Calculated properties

P substituting for Ni at the coincidence interface of Pnma NiSi(010) with Ta-terminated WC-type TaN(0001), substituting on the most compressed Ni site, one solute atom per 1.42 nm², matched at 5:19 surface cells, rotated by 7.4°, TaN strained by 3.5% and -3% | DFT (r2SCAN) (remark: not checked against measurements; an idealized interface, with no sites tried inside the TaN) | ΔE_seg from a substitutional site in bulk NiSi (negative = attractive): -1.29 eV
substitutional Mg on Si sites at the (011) twin boundary of MnP-type NiSi, one solute atom per 0.66 nm² | DFT (r2SCAN) (remark: not checked against measurements) | impurity segregation energy at the most favourable site with respect to a substitutional lattice site in bulk NiSi (negative = exothermic): 0.09 eV
Cl-for-Ni substitution at the bilayer-graphene/Pnma NiSi(010) coincidence interface, one solute atom per 1.13 nm², matched at 4:21 surface cells, rotated by 12.6°, graphene strained by 2.4% and 1% | rev-vdW-DF2 (remark: not checked against measurements; an idealized interface, with no sites tried inside the graphene; the solute relaxes over 1 Å off that site) | impurity segregation energy at the most favourable site with respect to a substitutional lattice site in bulk NiSi (negative = exothermic): -5.19 eV